Computed values

orthorhombic CuZn₂Ge in Pmm2, orthorhombic by PET-OMAD-S (machine-learned potential) (remark: doubtful: it relaxed to a cell whose proportions differ from the given one's by over 8%) -> lowest Γ-point phonon frequency excluding acoustic modes (imaginary reported as negative) 55.89 cm⁻¹
Cu2AlBSe4 in I-4 by PBEsol -> lowest Γ-point phonon frequency excluding acoustic modes (imaginary reported as negative) 65.66 cm⁻¹, average high-frequency dielectric constant 9.118, average lattice thermal conductivity at 300 K 5.461 W/mK, phonon thermal conductivity perpendicular to the c-axis at 300 K 5.329 W/mK, lattice thermal conductivity in the c direction at 300 K 5.723 W/mK, average lattice thermal conductivity of the isotopically pure crystal at 300 K 5.559 W/mK
hexagonal Si₅C in P6̄m2, hexagonal, uniaxially strained by -3% along [11̄00], zero transverse strain by MEAM (force field) -> lowest Γ-point phonon frequency excluding acoustic modes (imaginary reported as negative) 56.94 cm⁻¹
rhombohedral MgSe in R3m, rhombohedral by r²SCAN -> lowest Γ-point phonon frequency excluding acoustic modes (imaginary reported as negative) 38.33 cm⁻¹, average high-frequency dielectric constant 4.237, static refractive index n(0) averaged over directions 2.058, extraordinary minus ordinary refractive index 0.018; vs experiment: MgSe (halite type, Fm-3m): refractive index = 2.48 (at 589 nm); MgSe (rock salt, Fm-3m): electronic permittivity = 5.9
orthorhombic LaBiAl₂O₆ in Imm2, orthorhombic by PBEsol -> lowest Γ-point phonon frequency excluding acoustic modes (imaginary reported as negative) 26.59 cm⁻¹, average high-frequency dielectric constant 5.752, static refractive index n(0) averaged over directions 2.398
tetragonal ZnMg₂ in I4/mcm, tetragonal by PET-OMat-S (machine-learned potential) -> lowest Γ-point phonon frequency excluding acoustic modes (imaginary reported as negative) 101.0 cm⁻¹
trigonal CdHgZn₂Se₄ in P3m1, trigonal, +4.5% shear deformation between [112̄0] and [11̄00] by PBEsol -> lowest Γ-point phonon frequency excluding acoustic modes (imaginary reported as negative) 21.29 cm⁻¹
orthorhombic SO₂ in P2₁2₁2₁, orthorhombic, +4.5% shear deformation between [001] and [010] by r2SCAN+D3(BJ) -> lowest Γ-point phonon frequency excluding acoustic modes (imaginary reported as negative) 54.24 cm⁻¹
monoclinic YLu₃Sb₂S₂ in Cm, monoclinic by SevenNet-0 (machine-learned potential) -> lowest Γ-point phonon frequency excluding acoustic modes (imaginary reported as negative) 49.29 cm⁻¹
MgZnIn in F-43m, on the lattice of MgAuIn by HSE06 -> lowest Γ-point phonon frequency excluding acoustic modes (imaginary reported as negative) 133.8 cm⁻¹
B2Al4P5As in P3m1 by PET-OMAD-S (machine-learned potential) -> lowest Γ-point phonon frequency excluding acoustic modes (imaginary reported as negative) 55.88 cm⁻¹
Ni2CuIn in I4/mmm by PBEsol -> lowest Γ-point phonon frequency excluding acoustic modes (imaginary reported as negative) 149.1 cm⁻¹, phonon resistivity ρph perpendicular to c at T = 300 K 6.146 μΩ cm, e-ph resistivity at 300 K (I ∥ c) 2.855 μΩ cm, λep 0.128, mean free path le of conduction electrons at 300 K 23.15 nm